DFT results

crystal, system, functional, remark, harmonic band position averaged over modes with intensities as weights [1/cm]
low-cristobalite SiO2(101) (single-silanol coverage: 4.9 nm⁻²), "band of the Ru-C stretch of CH2 bonded to C and Ru (mixed with the skeletal bend at C bonded to three C and Ru; 2 modes per cell) at the reacting site after the step O-H* + Ru(EtCp)(dmpd) → O-Ru(dmpd)* + EtCpH (dmpd = 2,4-dimethylpentadienyl), A_cell = 1.6 nm²", rev-vdW-DF2, such values missed their lab check in r2SCAN+rVV10; the product may have lower forms, 472